{"compound": "α-quartz silica", "space_group": "P3221, #154", "system": "interstitial O complexed with a Zr substitutional on Si, defect charge 0, C1 point symmetry", "method": "HSE06 at r2SCAN's lattice", "bond length O-O (at the defect) [Å]": 1.480}